Calculated properties

orthorhombic P [#64]; PBE+D4; mean density of states in a window of roughly ±0.2 eV centred on EF: 0.043 states/eV per atom